Compound, Space group, Theory, Remark, Transition-state energy for splitting N2 in r2SCAN [eV]
ScTiGa4 (0 0 1) surface, I-4m2, DFT-r2SCAN, "on the Sc side of (001), next to Sc, at a higher saddle than the lowest, with the bond at 1.24 Å", 0.03